{"formula": "Hf3Zr2Pt2", "sg": "C2/m", "xc": "r²SCAN", "remark": "metallic, and in good metals electrons carry most of the heat", "bulk/shear modulus ratio": 3.26, "v_l [km s⁻¹]": 3.90, "v_t [km s⁻¹]": 1.82, "average elastic wave velocity v_m [km s⁻¹]": 2.05, "Debye temperature (Θ_D) [K]": 221, "κ_L,min [W m⁻¹ K⁻¹]": 0.55}
{"formula": "Fe5Al4", "sg": "I4/mmm", "xc": "r²SCAN", "remark": "metallic, and in good metals electrons carry most of the heat", "bulk/shear modulus ratio": 2.24, "v_l [km s⁻¹]": 6.29, "v_t [km s⁻¹]": 3.32, "average elastic wave velocity v_m [km s⁻¹]": 3.71, "Debye temperature (Θ_D) [K]": 471, "κ_L,min [W m⁻¹ K⁻¹]": 1.3}
{"formula": "Mg3RuGa2", "sg": "Immm", "xc": "r²SCAN", "remark": "metallic, and in good metals electrons carry most of the heat", "bulk/shear modulus ratio": 1.95, "v_l [km s⁻¹]": 5.16, "v_t [km s⁻¹]": 2.85, "average elastic wave velocity v_m [km s⁻¹]": 3.17, "Debye temperature (Θ_D) [K]": 362, "κ_L,min [W m⁻¹ K⁻¹]": 0.89}
{"formula": "lead(IV) oxide", "sg": "I4/m", "xc": "r²SCAN", "bulk/shear modulus ratio": 4.64, "v_l [km s⁻¹]": 3.57, "v_t [km s⁻¹]": 1.46, "average elastic wave velocity v_m [km s⁻¹]": 1.65, "Debye temperature (Θ_D) [K]": 189, "κ_L,min [W m⁻¹ K⁻¹]": 0.53}
{"formula": "La15Y4Sc", "sg": "P4/mmm", "xc": "r²SCAN", "remark": "metallic, and in good metals electrons carry most of the heat", "bulk/shear modulus ratio": 1.32, "v_l [km s⁻¹]": 3.04, "v_t [km s⁻¹]": 1.86, "average elastic wave velocity v_m [km s⁻¹]": 2.06, "Debye temperature (Θ_D) [K]": 184, "κ_L,min [W m⁻¹ K⁻¹]": 0.34}
{"formula": "NiAlIO6", "sg": "P42nm", "xc": "r²SCAN", "bulk/shear modulus ratio": 1.81, "v_l [km s⁻¹]": 7.85, "v_t [km s⁻¹]": 4.43, "average elastic wave velocity v_m [km s⁻¹]": 4.93, "Debye temperature (Θ_D) [K]": 680, "κ_L,min [W m⁻¹ K⁻¹]": 2.0}
{"formula": "Bi4TeS5", "sg": "C2/m", "xc": "r2SCAN+rVV10", "bulk/shear modulus ratio": 1.69, "v_l [km s⁻¹]": 2.80, "v_t [km s⁻¹]": 1.61, "average elastic wave velocity v_m [km s⁻¹]": 1.79, "Debye temperature (Θ_D) [K]": 172, "κ_L,min [W m⁻¹ K⁻¹]": 0.35}
{"formula": "V3Mn2Rh", "sg": "P4/mmm", "xc": "r²SCAN", "remark": "metallic, and in good metals electrons carry most of the heat", "bulk/shear modulus ratio": 1.42, "v_l [km s⁻¹]": 5.45, "v_t [km s⁻¹]": 3.28, "average elastic wave velocity v_m [km s⁻¹]": 3.63, "Debye temperature (Θ_D) [K]": 454, "κ_L,min [W m⁻¹ K⁻¹]": 1.2}